Calculations on a neutral Pb vacancy (VPb) (site 2 of 3) in Pb$_6$SnSe$_7$ (space group I4/mmm) (pure-element reservoirs, 28-atom supercell) with WC (remark: doubtful: it includes the strain energy of another functional's geometry) yield an E$_f$ of 2.94 eV.
With DFT (LDA), we obtain for a neutral Se vacancy (VSe) in CuAu-type CuInSe$_2$ (pure-element reservoirs, 32-atom supercell) (remark: doubtful: it includes the strain energy of another functional's geometry) an E$_f$ of 2.34 eV.
Calculations on a neutral Pt-on-Cu antisite defect (PtCu) in PtCu$_2$ (space group I4/mmm) (27-atom cell, Pt-rich growth conditions) with PET-OMat-S (machine-learned potential) yield an E$_f$ of -0.13 eV.
Calculations on a neutral N vacancy (next to 2 B) in Al2B3N4P (space group Cm) (30-atom cell, from the pure elements) with DFT (PBE) (remark: doubtful: it includes the strain energy of another functional's geometry) yield an E$_f$ of 4.18 eV.
Calculations on a neutral Ge vacancy (VGe) (site 5 of 6) in ordered Ge$_{0.75}$Si$_{0.25}$ (space group P3m1) (32-atom cell, Si-rich growth conditions) with DFT (PBE) yield an E$_f$ of 2.15 eV.
Calculations on a neutral O vacancy (next to 2 Re) in ReTcO6 (space group P4/mmm) (32-atom cell, from the pure elements) with MACE-MPA-0 (machine-learned potential) yield an E$_f$ of 2.84 eV.
Calculations on a neutral Pd vacancy (VPd) in pyrite-type PdAs$_2$ (24-atom cell, As-rich growth conditions) with DFT (PBE) yield an E$_f$ of 2.30 eV.
Calculations on a neutral Au vacancy (VAu) (next to 4 Cd and 8 Ni) in Ni$_3$Au$_2$Cd$_3$ (space group Pmmm) (pure-element reservoirs, 32-atom supercell) with r2SCAN+rVV10 (remark: doubtful: it includes the strain energy of another functional's geometry) yield an E$_f$ of 1.75 eV.